First-principles data

the reaction AlHCl* → AlCl* + H* on Al/Rh-terminated RhAl(110) by harmonic transition-state theory on RPBE//rev-vdW-DF2 → log10 of the backward rate constant in site⁻¹ s⁻¹ at 300 °C and unit coverages 12.1
SiHCl3(ads) → SiHCl2(ads) + Cl(ads) on the Mo(110) surface by harmonic transition-state theory on RPBE//rev-vdW-DF2 (remark: the path may rise further; it probably has a faster way to split; only an estimate, as no saddle converged; further bonds break past the saddle) → log10 of the backward rate constant in site⁻¹ s⁻¹ at 300 °C and unit coverages -11.4, common logarithm of the reaction probability per molecule striking the surface from the gas at 300 °C -8.5